DFT results

- Ba3BeN2O (space group P4/mmm): DFT (PBEsol) harmonic average of the effective mass of holes over crystal directions 0.825 m₀, G_Hill 19.77 GPa, Hill Young's modulus E_H 54.20 GPa, C11 112.6 GPa, C12 41.84 GPa
- CaZnW2O8 (space group I-4): vdW-DF-cx (remark: doubtful) harmonic average of the effective mass of holes over crystal directions 2.015 m₀
- CuInGeTe3Se (space group P1): DFT (PBEsol) harmonic average of the effective mass of holes over crystal directions 0.210 m₀
- SrPdH4 (space group Immm): vdW-DF2 harmonic average of the effective mass of holes over crystal directions 0.840 m₀, G_Hill 10.86 GPa, Hill Young's modulus E_H 29.63 GPa, Poisson's ratio (Voigt–Reuss–Hill average) 0.364, aggregate compressional wave velocity V_P 3.500 km/s
- MgSbO3 (space group R-3): DFT (PBEsol) harmonic average of the effective mass of holes over crystal directions 1.863 m₀, G_Hill 74.29 GPa, Hill Young's modulus E_H 190.7 GPa, C11 255.9 GPa, C12 102.6 GPa
- ScY2N3 (space group Immm): DFT (r2SCAN) harmonic average of the effective mass of holes over crystal directions 0.380 m₀
- HfP2O6F2 (space group P-3m1): rVV10 (remark: doubtful) harmonic average of the effective mass of holes over crystal directions 2.251 m₀
- CdZn2S2Te (space group P3m1): TASK harmonic average of the effective mass of holes over crystal directions 0.335 m₀
- Hg3Sb2BrCl (space group P1): HSE06+D3(BJ) harmonic average of the effective mass of holes over crystal directions 0.156 m₀
- Ga2Al2NP3 (space group C2): DFT (r2SCAN) harmonic average of the effective mass of holes over crystal directions 0.352 m₀
- CdHgC4N4SeS3 (space group P1): DFT (PBEsol) (remark: doubtful) harmonic average of the effective mass of holes over crystal directions 3.212 m₀
- Rb3SeO4F (space group P-43m): WC (remark: doubtful) harmonic average of the effective mass of holes over crystal directions 3.451 m₀
- ZrPbO4 (space group Cmmm): mTASK harmonic average of the effective mass of holes over crystal directions 1.957 m₀
- Cu2Al2SeS3 (space group C2): optB88-vdW+U harmonic average of the effective mass of holes over crystal directions 0.595 m₀
- Bi4S3OCl4 (space group P3m1): DFT (PBEsol) harmonic average of the effective mass of holes over crystal directions 0.698 m₀
- B2NP (space group P-4m2): AK13 harmonic average of the effective mass of holes over crystal directions 0.323 m₀
- RbLiCdS2 (space group I-4m2): DFT (PBEsol) harmonic average of the effective mass of holes over crystal directions 0.678 m₀, G_Hill 14.30 GPa, Hill Young's modulus E_H 36.49 GPa, C11 65.57 GPa, C12 10.01 GPa
- BaCa4O5 (space group C2/m): DFT (r2SCAN) harmonic average of the effective mass of holes over crystal directions 1.070 m₀
- Mg3InAlS6 (space group R3m): rVV10 harmonic average of the effective mass of holes over crystal directions 0.706 m₀, G_Hill 15.70 GPa, Hill Young's modulus E_H 43.11 GPa, C11 77.05 GPa, C12 47.46 GPa
- In2S2BrI (space group Cm): rVV10 (remark: doubtful) harmonic average of the effective mass of holes over crystal directions 0.634 m₀
- MgGa2As2O7 (space group R32): TASK harmonic average of the effective mass of holes over crystal directions 2.606 m₀
- Na2Bi2O2SSe (space group P4mm): rev-vdW-DF2 harmonic average of the effective mass of holes over crystal directions 0.738 m₀
- ordered MgS0.25Te0.75 (space group R3m): DFT-LDA harmonic average of the effective mass of holes over crystal directions 0.441 m₀
- TiSi2C3 (space group P3m1): WC (remark: doubtful) harmonic average of the effective mass of holes over crystal directions 0.740 m₀